rev-vdW-DF2 run on BCl adsorbed on Rh(211) finished: d(B_ads–Rh_surf), shortest = 2.16 Å, d(Cl_ads–Rh_surf), shortest = 2.68 Å, d_B–Cl of the adsorbed species = 1.85 Å